Compound & System & Functional & Remark & Stable charge across the gap of Si [e] \\
\hline
O vacancy near the interface of HfO2/SiO2 on the (001) surface of Si & interface 4 between the lower (001) face of Si and amorphous SiO2, 0.9 Å into the SiO2, 2 Si nearest neighbours & HISS & one site in one model; shallow levels aren't counted & 0.00 \\
O dangling bond (backed by one Si) with added H near the interface of SiO2 on Si(001) (model 4) & depth in a-SiO2 = 3.1 Å, relative to interface 2 & HISS & one site in one model; shallow levels aren't counted; a lower structure may be missing & 0.00 \\